Compound	Symmetry	System	Method	Remark	Result
rhombohedral NiSrH$_{6}$	No. 166	-	MACE-MPA-0 (machine-learned potential)	-	atomic volume 10 A^3/atom
MoAgPt	I4mm	-	r2SCAN	doubtful	Drude ħω_p (c-axis component) 4.611 eV
rhombohedral NiCN$_{2}$	No. 166	under biaxial strain of -4.5% in the (0001) plane, other dimensions fixed	GAM	-	maximum site-projected spin moment 1.225 Bohr magnetons; energy relative to the unstrained structure 29.52 meV atom⁻¹; average in-plane normal stress (+ tensile, − compressive) -10.51 GPa
Zr2Cr3Ir	R-3m	-	r2SCAN	-	volumetric mass density 9.570 g/cm3; mean distance to the closest neighbouring atom 2.640 Å; cell parameter a 4.948 Å; lattice parameter c 13.03 Å; mean Cr-site bond distance (CN = 6) 2.516 Å